1. gas-phase reaction Rh(iPr-amd)(cod) + H2 → RhH(cod) + HiPr-amd, cod: 1,5-cyclooctadiene, iPr-amd: N,N'-diisopropylacetamidinato: transition-state theory on ωB97M-V//PBE0-D3(BJ) (remark: not checked against measurements; the saddle lies below the separated products; oxidative addition wasn't searched) log10 k_eff (s⁻¹) per molecule at 100 Pa co-reactant pressure and 200 °C -4.9, log10 k_eff (s⁻¹) per molecule at 100 Pa co-reactant pressure and 300 °C -3.4, log10 k_eff (s⁻¹) per molecule at 100 Pa co-reactant pressure and 400 °C -2.4